Computed values

formula & theory & log₁₀(p/cm⁻³) & acceptor transition level relative to the VBM [eV] & log10 dopant solubility [cm^-3] & supersaturation (μ − μ_sat) [eV] \\
\hline
GaSe:Cd,O ([Cd] = 10^19 cm⁻³, [O] = 10^16 cm⁻³) grown at 900 °C with anion share 1 & r2SCAN & 18.30 & 0.124 & 18.03 & 0.390 \\